Simulation summary

Compound; Space group; Case; Theory; Remark; Result
(101) surface of α-cristobalite SiO₂ with 4.9 Q³ silanols per nm²; -; "reaction O-SiH3* + AcOH → O-SiH2(OAc)* + H2 (co-reactant's ligand exchange; following O-H* + SiH3(NiPr2) → O-SiH3* + HNiPr2; the grafted Si is bonded to one O of the surface), slab area 1.63 nm² per cell"; transition-state theory on HSE06-D3(BJ)//r2SCAN+rVV10 with a CCSD(T) cluster correction; r2SCAN+rVV10 missed its lab check on barriers; "decadic logarithm of the rate of passage over the barrier (s⁻¹ per empty site) starting from gas at 1 Torr and 100 °C -7.4; decadic logarithm of the rate of passage over the barrier (s⁻¹ per empty site) starting from gas at 1 Torr and 200 °C -5.9; decadic logarithm of the rate of passage over the barrier (s⁻¹ per empty site) starting from gas at 1 Torr and 300 °C -5.0; decadic logarithm of the rate of passage over the barrier (s⁻¹ per empty site) starting from gas at 1 Torr and 400 °C -4.3; log10 k for the surface reaction of the adsorbed reactant (k in s⁻¹, 100 °C) -6.1; log10 k for the surface reaction of the adsorbed reactant (k in s⁻¹, 200 °C) -2.5"
p(2×1)-O/W(110) (0.5 ML, threefold hollow); -; "surface W atom (bonded to O and 10 W, and to O of the adsorbate; 1.2 Å below the adsorbate-free surface's top heavy atom) beside the adsorbed product of the step H2O → OH* + H* (H2O dissociates at a bond to H), θ = 0.88 nm⁻²"; r2SCAN+rVV10; the product may have lower forms; "W-O bond distance 2.06 angstrom; length of the shortest tungsten–tungsten bond 2.66 angstrom; longest W–W bond 3.17 angstrom; d(W–O_ads) 2.09 angstrom"
SiO₂ on unstrained Si₀.₂₅Ge₀.₇₅(001); -; "Ge dangling bond (backed by two Si and one Ge) (charge -1; 0.7 Å into the Si0.25Ge0.75 from the interface; nearest its centre are Ge at 0.0 Å, Si at 2.4 Å and Si at 2.5 Å) in a stack"; PBEsol on HSE06 geometries; "atoms' shifts narrowly missed their lab check; one small model of the interface; the alloy is an ordered stand-in"; "defect-induced Si 2p BE shift in the initial-state approximation (one atom, 4.1 Å from the defect center) -0.27 eV; defect-induced O 1s BE shift in the initial-state approximation (one atom, 4.1 Å from the defect center) -0.28 eV; defect-induced Ge 2p BE shift in the initial-state approximation (one atom, 4.3 Å from the defect center) -0.24 eV; defect-induced Si 2p BE shift in the initial-state approximation (one atom, 4.3 Å from the defect center) -0.23 eV"
(010)-oriented β-Ga₂O₃ with a hydroxylated surface, 5.8 terminal and 5.8 bridge-bonded OH per nm²; -; reaction O-H* + GaMe2(OiPr) → O-GaMe(OiPr)* + CH4 (first ligand exchange), periodic surface cell, 1.37 nm²; transition-state theory on r2SCAN+rVV10; "this method missed its lab check on barriers; a higher saddle may lie on the way; other bonds change too"; "log10 k (s⁻¹) for barrier crossing from the adsorbed state, 100 °C -3.3; log10 k (s⁻¹) for barrier crossing from the adsorbed state, 200 °C 0.0; log10 k (s⁻¹) for barrier crossing from the adsorbed state, 300 °C 2.2; log10 k (s⁻¹) for barrier crossing from the adsorbed state, 400 °C 3.7"
h-boron nitride; -; B antisite on the N site complexed with a B antisite on the N site (B(N)–B(N)), at the measured lattice, charge +1, spin 1/2, about Cs symmetry, nucleus: B with 2 N at 1.41 to 1.42 Å and 1 B at 1.62 Å, 1.62 Å from the atom with the most spin, mean of 2 alike; HSE06; -; "¹¹B quadrupolar coupling constant CQ 4.28 MHz; η 0.09; net spin within the atom's Voronoi cell -0.003 electrons; s-projected spin magnetization within the atom's PAW sphere -0.003 electrons; p-orbital spin population in the atom's PAW sphere -0.008 electrons"
amorphous Si₄O₅N₂ network; -; reaction Si-N + HCl → Si-Cl + H-N of one molecule with one Si-N bond, one scissile bond (1.84 Å) chosen for a low-lying product state, attacked Si centre bound to 3 O and 1 N, leaving-group N bound to 3 Si at 110° and 142° to the scissile bond; transition-state theory on r2SCAN+rVV10; "not checked against measurements; a learned potential made the glass; no tunnelling or back reaction"; "pre-exponential factor including the ZPE term at 25 °C (log10 of the value in s⁻¹) 13.4; log10 of the rate constant in s⁻¹ from the pre-reaction complex at 400 °C 12.6; log₁₀ of the pseudo-first-order rate constant per bond in s⁻¹, in equilibrium with gas at 1 bar and 400 °C -7.7; pre-exponential factor including the ZPE term at 400 °C (log10 of the value in s⁻¹) 13.3; log10 of the rate constant in s⁻¹ from the pre-reaction complex at 900 °C 12.9; log₁₀ of the pseudo-first-order rate constant per bond in s⁻¹, in equilibrium with gas at 1 bar and 900 °C -2.0"
the reaction HCOOH* → COOH* + H* on Ir(111) precovered with 2.9 CH2CHCH2 per nm²; -; 1.03 nm² cell; RPBE//rev-vdW-DF2; -; "reverse reaction barrier with respect to separately adsorbed products 1.44 eV; difference in gas-referenced transition-state energy between the covered and clean surfaces (covered − clean) 0.64 eV"
Ni(Me-amd)2 adsorbed on Al/Ni-terminated NiAl(110) precovered with 5.5 C2H5 per nm²; -; 1.64 nm² cell, Me-amd: N,N'-dimethylacetamidinate; RPBE//rev-vdW-DF2; a rough estimate, and no saddle; molecular penetration barrier of the covering layer, gas-phase reference 4.43 eV
O-site Cl in amorphous Ga-Zn mixed oxide ([Ga]:[Zn] = 5:1); -; -; HSE06 (relaxed in HSE06); "a learned potential made the glass; not checked against measurements"; standard deviation over sites of the Fermi level at which charge states +1 and -1 have equal formation energy 0.36 eV
β-Si3N4; P63/m; Al on Si's site, neutral, 1 unpaired electron, 1e20 defects/cm³; HSE06 (partly with r2SCAN force constants) + T-matrix and Boltzmann transport; "the same calculation in r2SCAN missed its lab check; leaves out scattering by the defect's spin or reorientation; this method makes the pure crystal's conductivity far too high"; "300 K lattice thermal conductivity k⊥c 93.5 W/(m K); lattice thermal conductivity along the c axis at 300 K 180 W/(m K)"
Pca2₁ ZrO₂ with Y on 6.25% and Mo on 3.12% of the cation sites; -; fully relaxed, one Zr₂₉Y₂MoO₆₄ SQS, uniform shift-across (SA) switching path through Pbcm, O passing through the cation planes; PBEsol; "the same calculation in r2SCAN+rVV10 missed its lab check; real films switch at far lower fields"; "intrinsic coercive field from max. dE/dP along the path, forward switching 14.6 MV/cm; homogeneous-switching coercive field from the path's steepest slope, backward 14.5 MV/cm"
CdS; F-43m; in tension along [100], other stresses relaxed; r2SCAN; past the first instability in r2SCAN; "deformation energy ΔE at 40% strain in tension 522.2 meV/atom; deformation energy ΔE at 42.5% strain in tension 590.4 meV/atom; deformation energy ΔE at 45% strain in tension 661.0 meV/atom; deformation energy ΔE at 47.5% strain in tension 733.2 meV/atom; deformation energy ΔE at 50% strain in tension 806.0 meV/atom; deformation energy ΔE at 52.5% strain in tension 878.5 meV/atom"